DFT results

PBEsol predicts that Y-site Lu in hexagonal yttrium scandium antimonide (Y3Sc2Sb3) (P6_3/mcm, #193) (1 in 12) has a density of states within about 0.4 eV of the Fermi energy of 0.805 states/eV per atom.
PBEsol predicts that neutral interstitial Ta in rhombohedral tantalum niobium carbide (TaNb5C3) (R3, #146) (36-atom cell, from the pure elements) has a defect formation enthalpy ΔH_f of 6.99 eV.
optB88-vdW gives Ti-site W (site 2 of 3) in tetragonal intermetallic Ti4Mo3Al9 (P4/mmm, #123) (1 in 8) a density of states within about 0.4 eV of the Fermi energy of 0.618 states/eV per atom.
MS0 gives the (110) surface plane of monoclinic barium copper phosphide (BaCu4P2) (C2/m, #12) (7.6 Å film) a density of states within about 0.2 eV of the Fermi energy of 0.273 states/eV per atom.
r2SCAN predicts that the (001) surface plane of tetragonal neodymium scandium germanide (NdScGe) (I4/mmm, #139) (7.9 Å film) has a workfunction of 2.08 eV.
PBEsol gives Hg-site Co in cinnabar mercury(II) telluride (1 in 12) (remark: doubtful: the moment doesn't fit the electron count, so bands are partly filled on this k-mesh) a calculated HOMO-LUMO energy gap ΔE_HL of 0.000 eV.
LDA gives the (110) surface plane of tetragonal intermetallic La3AuZn2 (P4/mmm, #123) (10.5 Å film) a workfunction of 3.12 eV.
PBEsol predicts that the (010) surface of Ca6SeTe5 (C2/m) (6.6 Å film) has a CBM depth below vacuum of 3.06 eV.
r²SCAN+SOC predicts that a neutral vacant Mg site (next to 2 In and 10 Mg) in hexagonal intermetallic Mg14InBi (P-6m2, #187) (48-atom cell) (remark: doubtful) has a density of states within about 0.4 eV of the Fermi energy of 0.370 states/eV per atom.
WC predicts that Pd-site Cu in cubic intermetallic Ti6PdAu (Pm-3, #200) (1 in 4) has a density of states within about 0.4 eV of the Fermi energy of 1.235 states/eV per atom.
LDA gives a freestanding sheet of hexagonal ZrSeTe (P6_3mc, #186) (3 layers) (remark: doubtful) a workfunction of 5.21 eV.
r2SCAN predicts that Sn-site Cr in cubic barium metastannate (Pm-3m, #221) (1 in 8) has a total magnetic moment per cell of 2 Bohr magnetons and a max. atomic spin moment m_s of 1.952 Bohr magnetons.